SiH4 adsorbed on Si-terminated NbSi2(10-12) precovered with 6.5 Br per nm² (1.53 nm² cell) was studied in rev-vdW-DF2 (remark: the surface itself rearranges), where its Si–H bond length in the adsorbate equals 1.49 Å. SiH4 adsorbed on Si-terminated CoSi2(111) precovered with 1.8 PF3 per nm² (1.12 nm² cell) was studied in rev-vdW-DF2, where its Si–H bond length in the adsorbate equals 1.49 Å. Within rev-vdW-DF2, SiH3Cl adsorbed on the Si-terminated TaSi2(10-12) surface pre-covered by 9.2 Cl nm⁻² (lateral cell area: 1.53 nm²) (remark: the surface itself rearranges; the layer rearranges into a lower form than its reference; may include a further rebuilding of the surface; the layer is metastable) is found to have a Si–H bond length in the adsorbate of 1.49 Å and a Si–Cl bond length in the adsorbate of 2.07 Å.